one-shot HSE06 on r2SCAN+rVV10 orbitals and geometries gives a substrate-free Hf$_{0.5}$Zr$_{0.5}$O$_2$ film with a thickness of 8 cation layers, cut parallel to the (101) plane of the polar Pca21 crystal (polar axis: c, ordering: alternate Hf/Zr planes, supercell: 1×2, O²⁻ transferred from negative to positive face: 1 per 74 Å²) (remark: not checked against measurements; the k-mesh can miss a band edge) an ionisation energy of the positively polarised face of 7.49 eV, an ionisation potential at the negatively polarised face of 6.80 eV, an electron affinity (positive polarization face) of 2.34 eV, an electron affinity (EA) on the face with negative polarisation charge of 1.65 eV and a calculated E$_g$ (counting any surface states) of 5.15 eV.